{"formula": "dittmarite-type KMnPO4·H2O (011) surface", "xc": "r2SCAN+U+rVV10", "remark": "may be polar", "surface energy [J/m²]": 0.63}